First-principles data

compound  space group  case  functional  remark  result
amorphous InGaZnO4 (cooled at 3 K/ps)  -  metal with a share of the trapped electrons at an O vacancy holding one H (charge -1; with two electrons trapped on metals)  r2SCAN ΔSCF  not checked against measurements; a learned potential made the glass; without the cell's charged background, about 0.2 eV higher per unit of positive charge; some sites may ionize in a larger cell; some sites include a lasting rearrangement of the glass; most sites are probably less stable than at charge +1  In 3d BE shift vs. the defect-free film's In mean (average of the 6 sites with 3 O as bonded neighbors) -0.28 eV; In 3d BE shift vs. the defect-free film's In mean (average of the 6 sites with 4 O as bonded neighbors) -0.42 eV; In 3d BE shift vs. the defect-free film's In mean (average of the 6 sites with 5 O as bonded neighbors) -0.41 eV
gas-phase protolysis Pt(CH3)2(cod) + H2O2 → Pt(CH3)(OOH)(cod) + CH4  -  cod: 1,5-cyclooctadiene  ωB97M-V//ωB97X-D3(BJ)  -  Eckart κ(T) for the highest transition state at T = 100 °C 3.6; Eckart κ(T) for the highest transition state at T = 200 °C 2.1; Eckart κ(T) for the highest transition state at T = 300 °C 1.6; Eckart κ(T) for the highest transition state at T = 400 °C 1.4
yttrium and phosphorus co-doped HfO2, monoclinic P21/c polymorph, 3.12% and 3.12% of cation sites respectively  -  σ = 0, single SQS configuration, Hf30YPO64  DFT-LDA  not checked against measurements  energy relative to the polar orthorhombic Pca2_1 phase -40.9 meV per formula unit
monoclinic ZrO2  P21/c  As on O's site, threefold O site, charge +5, As relaxed off the site, like an interstitial beside a vacancy  PBEsol (partly with r2SCAN force constants) + T-matrix  not checked against measurements; the defect's scattering is probably a little low; a charged defect's resonance can depend on the cell's size; the host's anharmonic force constants fit less well than usual  lowest resonant phonon-scattering frequency, sharp or broad, from the scattering phase shifts 1.9 THz
amorphous In-Ga oxide (In:Ga = 1:2)  -  O atom (bonded to 3 Ga; 3.36 Å from the defect) at an O vacancy holding one H (charge +1; as H on metal; the missing O was bonded to 3 In and 1 Ga; nearest metals Ga at 1.9 Å, In at 2.1 Å, In at 2.3 Å, In at 2.7 Å and In at 3.6 Å)  LAK on r2SCAN geometries  such values missed their lab check; a learned potential made the glass  ¹⁷O quadrupole coupling C_Q (eQV_zz/h) 4.46 MHz
shorted metal-ferroelectric-metal structure of Pca2_1 Hf0.5Zr0.5O2(001) with Ta-terminated TaN(111) as top and bottom electrodes  -  8 cation planes thick, ordered alloy, rock-salt TaN strained to fit the film, abrupt single-domain model, polarization counted from cubic fluorite, with 1/2 O added and 1/2 H added for each outermost cation at its top interface, at the top electrode  PBEsol on r2SCAN+rVV10 geometries  the same calculation in r2SCAN+rVV10 missed its lab check; an electrode reconstructed; a band edge may be pinned at the Fermi level; includes any change in the interface's bonding  Φn(P away from electrode) − Φn(P toward electrode) -0.91 eV
restructured variant of non-crystalline Si3N4 carrying both NH and F  -  one impact of a neutral 5 eV H atom, θi = 0°, b = 1.77 Å from H at +0.7 Å and 1.30 Å from N at 0 Å relative to the top, T_slab = 0 K, at max force on the projectile  RPBE on r2SCAN geometries  not checked against measurements; one trajectory, not a mean; a learned potential made the glass  potential energy V (zero for the slab at rest with the projectile far away) 3.46 eV
the gas-phase ligand exchange NbHCl4 + BH3 → NbH2Cl3 + BH2Cl  -  -  collision-limit rate theory on PW6B95-D3(BJ)//ωB97X-D3(BJ)  not checked against measurements; no saddle was found, and the real rate may be far lower  decadic logarithm of an upper limit on the reaction rate constant in cm³ per molecule per second at 100 °C in the high-pressure limit -12.5; decadic logarithm of an upper limit on the reaction rate constant in cm³ per molecule per second at 200 °C in the high-pressure limit -11.5; decadic logarithm of an upper limit on the reaction rate constant in cm³ per molecule per second at 300 °C in the high-pressure limit -10.9; decadic logarithm of an upper limit on the reaction rate constant in cm³ per molecule per second at 400 °C in the high-pressure limit -10.4
reaction Ru(hfac)2(CO)2* + H* → Ru(hfac)(CO)2* + Hhfac* on Ru(0001) precovered with 5.0 H per nm²  -  1.59 nm² cell, Hhfac: hexafluoroacetylacetone (enol), hfac: hexafluoroacetylacetonate  optB88-vdW//rev-vdW-DF2  the same calculation in rev-vdW-DF2 missed its lab check on clean surfaces' barriers; the layer rearranges into a higher form than its reference, and a lower one may exist; the search may have missed a lower arrangement of the layer; DFT didn't follow the whole path  activation barrier from reactants adsorbed at infinite separation 1.20 eV
amorphous In-Zn oxide (In:Zn = 2:1)  -  O atom (bonded to 3 In and 1 Zn at 2.07 to 2.20 Å), defect-free, quenched sample 3  LAK on r2SCAN geometries  such values missed their lab check; a learned potential made the glass  ¹⁷O quadrupole coupling C_Q (eQV_zz/h) -2.58 MHz
a Ga vacancy near the interface of Al2SiO5 on GaN(0001)  -  1.5 Å into the GaN from interface 2, the N face, (000-1), of GaN against Al2SiO5, at a site bonded to 4 N  HSE  one site in one model; the defect moves or rebonds away from this site; this method missed its lab check  (+1/-1) charge transition level above the a-Al2SiO5 VBM 2.81 eV; CTL (+1/-1) depth below the a-Al2SiO5 CBM 2.90 eV
the gas-phase protolysis BBr3 + CH3SH → BBr2SCH3 + HBr  -  -  transition-state theory with Eckart tunneling on ωB97M-V//ωB97X-D3(BJ)  this method missed its lab check on rates  log10 of the fraction of collisions leading to reaction at 100 °C (high-pressure limit) -11.7; log10 of the fraction of collisions leading to reaction at 200 °C (high-pressure limit) -10.3; log10 of the fraction of collisions leading to reaction at 300 °C (high-pressure limit) -9.4; log10 of the fraction of collisions leading to reaction at 400 °C (high-pressure limit) -8.7
bare Au(111)  -  ordered monolayer of the phosphonic acid C6H7O3P (R-PO(OH)2 → RPO3* + H2, R = phenyl), 3.92 molecules per nm², 2 per cell  r2SCAN+rVV10 on rev-vdW-DF2 geometries  not checked against measurements; without the herringbone reconstruction  reaction energy per molecule relative to the uncoated surface and gas-phase molecules (negative = favorable) 0.79 eV; bare-substrate work function 5.30 eV
gaseous AuCl(PMe3)  -  name: chloro(trimethylphosphine)gold  G0W0@ωB97X-D3(BJ)//ωB97X-D3(BJ)  not checked against measurements  ionisation energy of occupied level 7, counted from the highest, degenerate levels grouped 13.6 eV; ionisation energy of occupied level 8, counted from the highest, degenerate levels grouped 14.7 eV; ionisation energy of occupied level 9, counted from the highest, degenerate levels grouped 15.2 eV; ionisation energy of occupied level 10, counted from the highest, degenerate levels grouped 15.9 eV; ionisation energy of occupied level 11, counted from the highest, degenerate levels grouped 16.4 eV; ionisation energy of occupied level 12, counted from the highest, degenerate levels grouped 19.1 eV
Sn_Ni substitution at the CSL Σ9 (221)[1-10] symmetric tilt boundary in NiAl (CsCl structure)  -  most energetically favourable site, 1 impurity atom per 0.74 nm²  r²SCAN  -  distance from the Sn solute to the nearest Ni atom 2.48 Å; distance from the Sn solute to the nearest Al atom 2.62 Å; Sn solute charge from Bader analysis -1.07 e; Voronoi volume of the Sn solute 14.8 Å^3
single Pb atom on Se-deficient freestanding monolayer 1T-PtSe2, with a closest pair of Se atoms removed from the top and bottom surfaces  -  adatom at its adsorption site, supercell with 46 sheet atoms  HSE06+rVV10 on r2SCAN+rVV10 geometries  -  highest occupied level relative to vacuum on the atom side -5.51 eV; bottom empty electronic level, measured from the vacuum level on the side where the atom sits -4.74 eV
alpha-aluminum oxide  R-3c, #167  complex formed by substitutional Y on the Al site and substitutional Mg on the Al site, charge +1, spin 1, about C1 symmetry, nucleus: Al with 6 O at 1.80 to 2.13 Å, 2.13 Å from the atom with the most spin  HSE  -  ²⁷Al quadrupolar coupling constant 6.97 MHz; quadrupolar asymmetry parameter ηQ 0.32; site spin magnetisation (Voronoi-cell integration) -0.013 electrons; local s-channel spin population (PAW-sphere projection) -0.003 electrons; integrated p spin density inside the atomic PAW sphere -0.006 electrons; atomic d spin population ρd (PAW sphere) -0.003 electrons
aqueous cleavage of the Si-O bond of Si-OH at a corner of the cage Si4O6, whose other corners bear H (a cluster model of SiO2) by water (helped by H3PO4)  -  microsolvated by 3 extra waters, 1 mol/L etchant, associative route  PBE0-D3(BJ)/SMD//B3LYP-D4  this method missed its lab check; the change with temperature is unreliable; a structure keeps a stray imaginary mode  log10 k (Eyring, per bond, k in s⁻¹, 80 °C, 1 M etchant) 3.4; log10 k (Eyring, per bond, k in s⁻¹, 160 °C, 1 M etchant) 3.2
hydroxylated (001) face of monoclinic-phase HfO2 bearing 7.6 bridging OH groups per square nanometer  -  O atom (bonded to C, and to Hf of the surface) of intact adsorbed HCOOH, surface coverage 0.95 nm⁻²  HSE06 ΔSCF on r2SCAN+rVV10 geometries  not checked against measurements; at best metastable, as a reacted form is lower  O 1s XPS chemical shift referenced to the O atom bonded to C in the free HCOOH molecule -0.67 eV
bare InP(110)  -  etch step *In + *PH2 + HBr(g) → *In-Br + PH3(g) (HBr turning PH2 into PH3; once the site has reacted with 2 HBr), 1.47 nm² cell  ωB97M-V//r2SCAN+rVV10  not checked against measurements; a better way to the gas may need less; the reference surface relaxed to a lower form  E_des of the gaseous product 1.22 eV
alpha-quartz germania  -  substitutional Rh on the Ge site, atoms exchanged with reservoirs of the pure elements  HSE  a hybrid suits this metal reservoir poorly; not checked against measurements  defect formation energy at mid-gap 5.77 eV; most stable charge state with the Fermi level at midgap 0.00 e; formation energy at the VBM for charge state +2 2.78 eV; formation energy at the VBM for charge state +1 3.47 eV; formation energy at the VBM for charge state 0 5.77 eV; formation energy at the VBM for charge state -1 9.42 eV
gallium nitride (GaN)  -  complex formed by substitutional Cd on the Ga site and substitutional B on the Ga site, charge -1, C1 symmetry, local vibrational mode: the 7th highest of 7, in a phonon gap  r²SCAN  its lab check passed, but had no case like this  vibrational frequency in the harmonic approximation 443 cm^-1; harmonic vibrational frequency with the defect's ¹¹B replaced by ¹⁰B 447 cm^-1
germanium (Ge)  -  complex formed by S on a lattice site and Bi on a lattice site, at the measured lattice, charge 0, spin 1/2, about Cs symmetry, nucleus: Ge with 3 Ge at 2.44 to 2.47 Å and 1 S at 2.67 Å, with the most spin  DD-PBE0 on HSE06 geometries  this charge is never the stable one; sensitive to the k-mesh  site spin magnetisation (Voronoi-cell integration) 0.310 electrons
a-SiO2/a-InGaZnO4 stack (model 2)  -  Si atom (bonded to 4 O at 1.60 to 1.64 Å; 2.8 Å from the defect's centre; 3.6 Å into the amorphous SiO2 from the interface) at an O vacancy (charge 0; 2.9 Å into the amorphous SiO2 from the interface) in a stack  HSE06 ΔSCF  atoms' shifts narrowly missed their lab check; one small model of the interface; includes a wider rearrangement of the stack; atoms move off their sites; the carrier is trapped on other atoms nearby; the frozen core made Si's shifts 12% too large in test molecules  Si 2p CLS vs. mean BE inside defect-free a-SiO2 0.28 eV
a Si vacancy with added 4 H near the interface of pseudomorphic Si0.75Ge0.25 on Si(001)  -  3.4 Å into the Si0.75Ge0.25 from interface 1  HSE  one site in one model; a nearby site is lower; a lower state of another sort isn't counted; not checked against measurements  binding energy (positive if bound) relative to 4 separate atoms of interstitial H 8.3 Å into the Si0.75Ge0.25 (Fermi level at the VBM of Si0.75Ge0.25) 7.17 eV
gaseous Mo(NtBu)H2  -  name: (tert-butylimido)dihydridomolybdenum  G0W0@ωB97X-D3(BJ)//ωB97X-D3(BJ)  not checked against measurements  ionisation energy of occupied level 1, counted from the highest, degenerate levels grouped 8.4 eV; ionisation energy of occupied level 2, counted from the highest, degenerate levels grouped 8.7 eV; ionisation energy of occupied level 3, counted from the highest, degenerate levels grouped 9.2 eV; ionisation energy of occupied level 4, counted from the highest, degenerate levels grouped 10.7 eV; ionisation energy of occupied level 5, counted from the highest, degenerate levels grouped 11.0 eV; ionisation energy of occupied level 6, counted from the highest, degenerate levels grouped 11.2 eV
reaction CH2CHCH2* → CH2CHCH* + H* on Ni-terminated δ-Ni2Si(100) (axes b < a < c) precovered with 5.7 SiCl per nm²  -  1.05 nm² surface supercell  harmonic transition-state theory on RPBE//rev-vdW-DF2  the layer rearranges into a higher form than its reference, and a lower one may exist  log₁₀ of the forward rate constant kf (s⁻¹) at 200 °C -0.8; log₁₀ of the forward rate constant kf (s⁻¹) at 300 °C 1.7; log₁₀ of the forward rate constant kf (s⁻¹) at 400 °C 3.4; log10 of the reverse rate coefficient in s⁻¹ per surface site at 300 °C, for unit coverages of the reacting species 6.5
(101)-oriented α-cristobalite SiO2 with a single-silanol surface concentration of 4.9 × 10¹⁴ cm⁻²  -  Zr atom (in a molecule with no bond to the surface; bonded to 4 N) of intact adsorbed Zr(NMe2)4, surface coverage 0.61 nm⁻²  HSE06 ΔSCF on r2SCAN+rVV10 geometries  its lab check passed, but had no case like this; its calibration, in a metal, may not carry over; at best metastable, as a reacted form is lower; less sure for a transition metal in a compound  BE(Zr 3d5/2) relative to E_vac of the surface prior to adsorption (single-line experimental calibration) 186.04 eV
Ga-Zn-O in the amorphous phase (Ga:Zn at. ratio 2:1)  -  Zn atom (bonded to 4 O; 3.43 Å from the defect) at an O vacancy holding one H (charge -1; as H on metal; the missing O was bonded to 3 Ga; nearest metals Ga at 1.7 Å, Ga at 1.8 Å, Ga at 2.2 Å, Zn at 2.9 Å and Ga at 3.1 Å)  LAK on r2SCAN geometries  such values missed their lab check; a learned potential made the glass; metals trap two of the electrons  zinc-67 quadrupolar coupling C_Q 23.1 MHz
Ga-Zn-O in the amorphous phase (Ga:Zn at. ratio 1:5)  -  O atom (bonded to 4 Zn at 1.92 to 2.03 Å), quenched structure 3, no defects  LAK on r2SCAN geometries  such values missed their lab check; a learned potential made the glass  ¹⁷O quadrupole coupling C_Q (eQV_zz/h) 1.60 MHz
Si4O5N2 layer on Si(001)  -  Si dangling bond (backed by three Si, a model of the Pb1 centre) with As in place of the Si near the interface, at a depth of 1.1 Å in the Si from interface 2  HSE  one site in one model; one charge is only metastable; this method missed its lab check  defect level (+2/+1) above EV of silicon -0.33 eV; defect level (+2/0) above EV of silicon -0.60 eV; defect level (+1/0) above EV of silicon -0.87 eV
H atom transfer from adsorbed CH3NCH2 to the Si-terminated Mo5Si3(110) surface, leaving CH3NCH*  -  -  rev-vdW-DF2  not checked against measurements  surface reaction energy ΔE, each adsorbate in its own cell 0.13 eV